Calculated properties

- Y$_{2}$MgPt$_{4}$Ga$_{3}$ (P-4m2, No. 115): r²SCAN number of 4d electrons per yttrium atom in filled states 1.9, occupied Y 4d band center relative to the Fermi level -2.87 eV, number of 5d electrons per platinum atom in filled states 9.0, occupied Pt 5d band center relative to the Fermi level -3.77 eV, number of 4s electrons per gallium atom in filled states 1.3, occupied Ga 4s band center relative to the Fermi level -7.16 eV
- PtIrO$_{4}$ (Cmmm, No. 65): r²SCAN number of 5d electrons per platinum atom in filled states 7.6, occupied Pt 5d band center relative to the Fermi level -4.98 eV, number of 5d electrons per iridium atom in filled states 6.7, occupied Ir 5d band center relative to the Fermi level -4.01 eV, number of 2p electrons per oxygen atom in filled states 4.9, occupied O 2p band center relative to the Fermi level -5.51 eV
- BaNiSn$_{3}$ (Pmn2$_{1}$, No. 31): r²SCAN number of 5p electrons per tin atom in filled states 2.9, occupied Sn 5p band center relative to the Fermi level -2.46 eV
- Ca$_{6}$As$_{2}$PS (P2$_{1}$/c, No. 14): r2SCAN+rVV10 number of 3p electrons per sulfur atom in filled states 5.4, occupied S 3p band center relative to the Fermi level -4.75 eV
- Ba$_{9}$Nb$_{2}$O(CN$_{2}$)N$_{8}$ (P-1, No. 2): r²SCAN number of 2p electrons per oxygen atom in filled states 5.3, normalized first moment of the occupied O 2p projected density of states about the VBM -1.87 eV, number of 2p electrons per nitrogen atom in filled states 4.4, normalized first moment of the occupied N 2p projected density of states about the VBM -1.37 eV
- SrZr4N6 (Cmcm): r²SCAN number of 4d electrons per zirconium atom in filled states 2.1, normalized first moment of the occupied Zr 4d projected density of states about the VBM -2.84 eV, number of 2p electrons per nitrogen atom in filled states 4.2, normalized first moment of the occupied N 2p projected density of states about the VBM -2.20 eV
- BaSrSn$_{3}$ (Cmcm, No. 63): r²SCAN number of 5p electrons per barium atom in filled states 6.0, occupied Ba 5p band center relative to the Fermi level -14.11 eV, number of 5s electrons per tin atom in filled states 1.6, occupied Sn 5s band center relative to the Fermi level -7.17 eV, number of 5p electrons per tin atom in filled states 3.2, occupied Sn 5p band center relative to the Fermi level -2.10 eV
- C$_{5}$H$_{11}$NO (Fdd2, No. 43): r2SCAN+rVV10 number of 2p electrons per nitrogen atom in filled states 3.8, normalized first moment of the occupied N 2p projected density of states about the VBM -4.15 eV